4H-carborundum, Sc(Si)–v(C) center, 4H polytype, charge -2, spin 1/2, on the hexagonal site of C and the quasi-cubic site of Si, about Cs symmetry, nucleus: Si with 4 C at 1.85 to 1.89 Å, 5.25 Å from the atom with the most spin, mean of 2 alike | HSE06 hybrid DFT (remark: the isotropic part lacks core polarization) | principal ²⁹Si hyperfine value (smallest in size): -8.89 MHz | principal ²⁹Si hyperfine value (middle in size): -9.03 MHz | principal ²⁹Si hyperfine value (largest in size): -12.1 MHz
zinc blende SiGe, vanadium interstitial defect, an ordered alloy, charge +1, spin 2, about Td symmetry, nucleus: Si with 4 Ge at 2.40 Å, 9.91 Å from the atom with the most spin, mean of 12 alike | HSE06 hybrid DFT (remark: the ground state is unsure; a mean over unlike nuclei or directions; the isotropic part lacks core polarization) | principal ²⁹Si hyperfine value (smallest in size): -0.41 MHz | principal ²⁹Si hyperfine value (middle in size): -0.44 MHz | principal ²⁹Si hyperfine value (largest in size): -0.50 MHz
diamond cubic elemental silicon, v(Si)–Li(i) center, charge +1, spin 1, about C3v symmetry, nucleus: Si with 4 Si at 2.35 to 2.36 Å, 3.69 Å from the atom with the most spin, mean of 6 alike | HSE06 hybrid DFT (remark: the isotropic part lacks core polarization) | principal ²⁹Si hyperfine value (smallest in size): -5.72 MHz | principal ²⁹Si hyperfine value (middle in size): -5.96 MHz | principal ²⁹Si hyperfine value (largest in size): -12.8 MHz
zircon-type hafnium(IV) silicate, B(Si)–H(i) center, charge -1, spin 1/2, about C1 symmetry, nucleus: Si with 4 O at 1.65 to 1.69 Å, 2.49 Å from the atom with the most spin | HSE06 hybrid DFT (remark: this charge is never the stable one; the isotropic part lacks core polarization) | principal ²⁹Si hyperfine value (smallest in size): -88.2 MHz | principal ²⁹Si hyperfine value (middle in size): -88.3 MHz | principal ²⁹Si hyperfine value (largest in size): -135 MHz
α-quartz SiO2 (P3221), Hf on Si's site next to S on O's site, charge +3, spin 1/2, about C1 symmetry, nucleus: Si with 3 O at 1.59 Å and 1 S at 2.34 Å, 2.34 Å from the atom with the most spin | HSE06 hybrid DFT (remark: the isotropic part lacks core polarization) | principal ²⁹Si hyperfine value (smallest in size): 19.0 MHz | principal ²⁹Si hyperfine value (middle in size): 19.6 MHz | principal ²⁹Si hyperfine value (largest in size): 21.4 MHz
monoclinic hafnium(IV) oxide, Nb(Hf)–Si(Hf) center, charge -2, spin 1/2, about C1 symmetry, nucleus: Si with 3 O at 1.65 to 1.70 Å, part of the defect, 3.71 Å from the atom with the most spin | HSE06 hybrid DFT (remark: may be spin-contaminated; the isotropic part lacks core polarization) | principal ²⁹Si hyperfine value (smallest in size): 1613 MHz | principal ²⁹Si hyperfine value (middle in size): 1615 MHz | principal ²⁹Si hyperfine value (largest in size): 1795 MHz
β-trisilicon tetranitride (P63/m), Ge(Si)–Mg(Si) center, charge -1, spin 1/2, about Cs symmetry, nucleus: Si with 4 N at 1.65 to 1.77 Å, 3.48 Å from the atom with the most spin, mean of 2 alike | HSE06 hybrid DFT (remark: the isotropic part lacks core polarization) | principal ²⁹Si hyperfine value (smallest in size): 2.36 MHz | principal ²⁹Si hyperfine value (middle in size): 3.63 MHz | principal ²⁹Si hyperfine value (largest in size): 3.73 MHz
sinoite (disilicon dinitride oxide), Mn(Si) defect, charge 0, spin 3/2, about C1 symmetry, nucleus: Si with 1 O at 1.62 Å and 3 N at 1.70 to 1.73 Å, 3.02 Å from the atom with the most spin | HSE06 hybrid DFT (remark: the isotropic part lacks core polarization) | principal ²⁹Si hyperfine value (smallest in size): -5.56 MHz | principal ²⁹Si hyperfine value (middle in size): -6.25 MHz | principal ²⁹Si hyperfine value (largest in size): -8.15 MHz